formula & space group & case & method & remark & enthalpy of formation [eV per atom] \\
\hline
cubic TaNi$_2$Al & Fm$\bar{3}$m, no. 225 & - & PET-OMat-S (machine-learned potential) & - & -0.47 \\
tetragonal Ta$_2$VMn & P4/mmm, no. 123 & - & SevenNet-0 (machine-learned potential) & - & -0.16 \\
Hf2ZnN & R-3m & - & SCAN & doubtful: it includes the strain energy of another functional's geometry & -1.08 \\
orthorhombic HfZrNi$_2$Si$_2$Ge$_2$ & Pmm2, no. 25 & superlattice with 1/1 periodicity & r²SCAN+rVV10 & - & -0.62 \\
Ba2Cu2BiAs & P-6m2 & 1 + 1 superlattice & r2SCAN & - & -0.76 \\
BaAu2Ga2 & P4/nmm & - & PBEsol & - & -0.60 \\
tetragonal Y$_6$Ga$_2$CN & P4/mmm, no. 123 & superlattice with 2/2 periodicity & r2SCAN & - & -0.91 \\
rhombohedral Ti$_2$ZnN & R$\bar{3}$m, no. 166 & - & PET-OMAD-S (machine-learned potential) & - & -1.18 \\
monoclinic Cs$_2$BiSbTe$_4$ & Pm, no. 6 & superlattice with 1/1 periodicity & rMS-RPBEl & - & -0.55 \\
tetragonal PtAlIn & P4/nmm, no. 129 & superlattice with 1/1 periodicity & PBEsol & - & -0.67 \\
tetragonal LaRhPdBiAs & P4/nmm, no. 129 & - & vdW-DF-C09 & doubtful: it includes the strain energy of another functional's geometry & -0.77 \\
tetragonal MgCoPtIn & P4/mmm, no. 123 & superlattice with 2/2 periodicity & r2SCAN & - & -0.27 \\